* SnZrS₂Se₂ [P3m1, no. 156], +1.2% biaxial strain in the (0001) plane: HSE06@PBE computed lowest direct bandgap 2.160 eV
* SnTi₂Hf₂S₁₀ [C2/m, no. 12], at 4 GPa: r2SCAN+D3(BJ) volume per atom 19.5 Å³/atom